{"formula": "trigonal HfTa₃V₆Si₂", "sg": "No. 156", "xc": "GGA-PBEsol", "bulk modulus [GPa]": 198}
{"formula": "monoclinic Mg₁₁HgAs₈", "sg": "No. 5", "xc": "r²SCAN+rVV10", "energy of formation [eV per atom]": -0.69}
{"formula": "Ti5ON4", "sg": "C2/m", "xc": "r2SCAN meta-GGA", "net moment [μB per atom]": 0.00}
{"formula": "orthorhombic Ac₂BiO₂", "sg": "No. 64", "case": "temperature: 300, bands: hse06, doping: 20", "xc": "Boltzmann transport in two models of scattering (r²SCAN's bands fitted to HSE06's, with spin-orbit coupling)", "two-signed Seebeck coefficient at 300 K [μV/K]": -224}